Computed values

Formula, Space group, Theory, Remark, Magnetic moment [μB/atom]
IrK4O5, I4, r²SCAN, -, 0.00
CoAg18N6Se5O18, P3, r²SCAN, -, 0.02
GaCo4Fe3, P4/mmm, r²SCAN, -, 1.87
ZrTi4N2, R-3m, r²SCAN, the magnetic order is undecided, 0.00
TiFe3Bi3BaO12, P1, r²SCAN, the magnetic order is undecided, 0.25
Hg4MnTe4Se, I-4, r2SCAN+rVV10, -, 0.00
CaScO(BO3), Pnma, r²SCAN, -, 0.00
Cd3MgSr3, C2/m, r2SCAN+rVV10, -, 0.00
Al2SeO6, Pnnm, r²SCAN, -, 0.00
L10 MnPd, P4/mmm, r²SCAN, -, 0.00
FeVSbO6, P42nm, HSE, -, 0.00
Al15FeCu8O32, C2/m, r2SCAN+U, -, 0.00
InAsTe, Pnma, vdW-DF3-opt2, -, 0.00
Mg4NiO6H2, P-3, r2SCAN+U+rVV10, the magnetic order is undecided, 0.15
Pb15Zr16WO48, P1, r²SCAN, -, 0.03
Hg8Zn3VSe12, P1, r2SCAN+rVV10, the magnetic order is undecided, 0.12
ScV6Ge6, P6/mmm, r²SCAN, -, 0.00
aluminum monosulfide (AlS), R3m, rev-vdW-DF2, -, 0.00
Au2Zr, I4/mmm, r2SCAN+rVV10, the magnetic order is undecided, 0.00
ordered SnSe0.75S0.25, R3m, HSE, -, 0.00
O1-nickel dioxide, -, r2SCAN+U, -, 0.00
Mg2CoGa3, Cmcm, r²SCAN, the magnetic order is undecided, 0.00
Lu2TiO5, Ama2, r²SCAN, -, 0.00
GaTeI, Pnnm, r2SCAN+rVV10, -, 0.00
Re5MoTi4, P4/mmm, r²SCAN, -, 0.00
SnTiPb18O22, I4, HSE06+D3, -, 0.00
TiPb3O5, P2_1, HSE, -, 0.00
Al3Fe8, R-3m, GGA-PBEsol, -, 1.44
BaLu2O4, Pnma, r²SCAN, -, 0.00
Ni12Ca2As7, P-6, r²SCAN, -, 0.00
MgAg2GeTe4, I-4, r2SCAN+rVV10, -, 0.00
Ge2ON2, Cmc2_1, r2SCAN+rVV10, -, 0.00